Simulation summary

amorphous SiO2, one Ar atom by rev-vdW-DF2 on r2SCAN+rVV10 geometries (remark: not checked against measurements; a learned potential made the glass) → solution energy at the most stable site (relative to the free gas, negative if bound, median of 5 cells) -0.22 eV